Calculated properties

r2SCAN gives ZrTaN (space group P4/nmm, No. 129) an interband contribution to ε_2 at 3 eV of 7.9 and an interband contribution to ε_2 at 5 eV of 7.6.
r2SCAN gives marcasite-type CoAs2 an interband contribution to ε_2 at 0.5 eV of 2.1, an interband contribution to ε_2 at 0.75 eV of 0.57, an interband contribution to ε_2 at 1 eV of 5.0, an interband contribution to ε_2 at 1.25 eV of 10, an interband contribution to ε_2 at 1.5 eV of 10 and an interband contribution to ε_2 at 2 eV of 13.
r2SCAN predicts that YTiGe4 (space group Amm2, No. 38) has an interband contribution to ε_2 at 0.5 eV of 60, an interband contribution to ε_2 at 0.75 eV of 46, an interband contribution to ε_2 at 1 eV of 38, an interband contribution to ε_2 at 1.25 eV of 29, an interband contribution to ε_2 at 1.5 eV of 27 and an interband contribution to ε_2 at 2 eV of 21.
r2SCAN predicts that SrCaMg2Sn2 (space group P3m1, No. 156) has an interband contribution to ε_2 at 3 eV of 15 and an interband contribution to ε_2 at 5 eV of 4.9.
r2SCAN gives Hf2TaB6 (space group P6/mmm, No. 191) an interband contribution to ε_2 at 3 eV of 14 and an interband contribution to ε_2 at 5 eV of 9.8.
r2SCAN gives Sr2Ni4SnAs3 (space group P-4m2, No. 115) an interband contribution to ε_2 at 0.5 eV of 65, an interband contribution to ε_2 at 0.75 eV of 31, an interband contribution to ε_2 at 1 eV of 24, an interband contribution to ε_2 at 1.25 eV of 18, an interband contribution to ε_2 at 1.5 eV of 13 and an interband contribution to ε_2 at 2 eV of 9.2.
r2SCAN gives Sr2Rh6P5 (space group I4/mmm, No. 139) an interband contribution to ε_2 at 3 eV of 9.7 and an interband contribution to ε_2 at 5 eV of 7.8.
r2SCAN predicts that YMgZn11 (space group C2/m) has an interband contribution to ε_2 at 3 eV of 16 and an interband contribution to ε_2 at 5 eV of 3.9.
r2SCAN predicts that HfNi15Sn4 (space group P4/mmm, No. 123) has an interband contribution to ε_2 at 0.5 eV of 44, an interband contribution to ε_2 at 0.75 eV of 67, an interband contribution to ε_2 at 1 eV of 70, an interband contribution to ε_2 at 1.25 eV of 64, an interband contribution to ε_2 at 1.5 eV of 43 and an interband contribution to ε_2 at 2 eV of 21.
r2SCAN predicts that Ta2W3 (space group P4/mmm, No. 123) has an interband contribution to ε_2 at 0.5 eV of 41, an interband contribution to ε_2 at 0.75 eV of 29, an interband contribution to ε_2 at 1 eV of 24, an interband contribution to ε_2 at 1.25 eV of 25, an interband contribution to ε_2 at 1.5 eV of 27 and an interband contribution to ε_2 at 2 eV of 18.
r2SCAN gives La2RhSn3 (space group Cm, No. 8) an interband contribution to ε_2 at 0.5 eV of 60, an interband contribution to ε_2 at 0.75 eV of 44, an interband contribution to ε_2 at 1 eV of 36, an interband contribution to ε_2 at 1.25 eV of 28, an interband contribution to ε_2 at 1.5 eV of 26 and an interband contribution to ε_2 at 2 eV of 20.
r2SCAN gives La2Rh4PtGe3 (space group P-4m2, No. 115) an interband contribution to ε_2 at 3 eV of 12 and an interband contribution to ε_2 at 5 eV of 8.6.
r2SCAN gives EuAg2Al3 (space group P6/mmm, No. 191) an interband contribution to ε_2 at 3 eV of 14 and an interband contribution to ε_2 at 5 eV of 5.4.
r2SCAN gives ZrTa2N4 (space group Cmcm) an interband contribution to ε_2 at 0.5 eV of 31, an interband contribution to ε_2 at 0.75 eV of 16, an interband contribution to ε_2 at 1 eV of 15, an interband contribution to ε_2 at 1.25 eV of 17, an interband contribution to ε_2 at 1.5 eV of 15 and an interband contribution to ε_2 at 2 eV of 6.8.
r2SCAN predicts that MnAu3 (space group P4/mmm, No. 123) has an interband contribution to ε_2 at 3 eV of 9.1 and an interband contribution to ε_2 at 5 eV of 6.3.
r2SCAN predicts that Ta6MnRu (space group I4/mmm, No. 139) has an interband contribution to ε_2 at 3 eV of 21 and an interband contribution to ε_2 at 5 eV of 13.